First-principles data

According to transition-state theory on optB88-vdW//r2SCAN+rVV10, bis(ethylcyclopentadienyl)ruthenium adsorbed on a full inhibitor layer of butylphosphonic acid (bound by BuPO3H2 + H* → PC4H10O3* + H2; 5.1 per nm²) on Si(100)-(2×1), with one H on each dimer atom (1.18 nm² cell, gas at 10 Pa) (remark: not checked against measurements; with estimated vibrations) has a log10 of the equilibrium fractional coverage by the intact molecule, ignoring reactions (250 °C) of -7.1.
At the transition-state theory on optB88-vdW//r2SCAN+rVV10 level, HfCl4 adsorbed on a full inhibitor layer of diethyl sulfide (bound by Et2S → C2H5S* + C2H5*; 2.5 per nm²) on Ru (0001), bare (1.57 nm² cell, gas at 10 Pa) (remark: not checked against measurements; the inhibitors move aside, over an unknown barrier; with estimated vibrations) shows a log10 of the equilibrium fractional coverage by the intact molecule, ignoring reactions (250 °C) of 0.0.
According to transition-state theory on HSE06-D3(BJ)//r2SCAN+rVV10, RuO4 adsorbed on a full inhibitor layer of (dimethylamino)dimethyl(octyl)silane (bound by SiMe2(nOct)(NMe2) + H* → SiC10H23* + C2H7N; 0.7 per nm²) on SiOCH model surface of methylated a-SiO2 (2.8 Si-CH3/nm², 1.4 OH/nm²) (1.45 nm² cell, gas at 10 Pa) (remark: not checked against measurements; one patch of a glass that a learned potential made; the slab may have a lower form; with estimated vibrations) has a log10 of the equilibrium fractional coverage by the intact molecule, ignoring reactions (250 °C) of -7.8.
According to transition-state theory on rev-vdW-DF2//r2SCAN+rVV10, MoCl5 adsorbed on a full inhibitor layer of butyltrihydroxysilane (bound by Si(nBu)(OH)3 → SiC4H11O3* + ½ H2; 5.6 per nm²) on bare TiN(100) (1.78 nm² cell, gas at 10 Pa) (remark: not checked against measurements; its electronic state is in doubt; the adsorbed precursor is ionized, so this holds only at about one per cell; with estimated vibrations) has a log10 of the equilibrium fractional coverage by the intact molecule, ignoring reactions (400 °C) of -8.3.